DFT results

Ba2Cu3BiO6 [P4/mmm], neutral Va_Bi center, calculated in a cell of 48 atoms by TM → average DOS within approximately ±0.4 eV of the Fermi level 0.616 states/eV per atom
V2Ru [P-3m1], neutral Va_V center (next to 8 V), calculated in a cell of 36 atoms by r2SCAN+SOC (remark: doubtful: the average over energy may be far from the value at the Fermi level itself, and can even change the other way) → average DOS within approximately ±0.4 eV of the Fermi level 0.712 states/eV per atom
TaMo3S6Se2 [P-6m2], As_S center (site 3 of 3), substitution level 1/18 by MVS → average DOS within approximately ±0.4 eV of the Fermi level 0.271 states/eV per atom
Sc4AsTe3 [Cmmm], Si_As center, substitution level 1/4 by HSE → average DOS within approximately ±0.4 eV of the Fermi level 0.416 states/eV per atom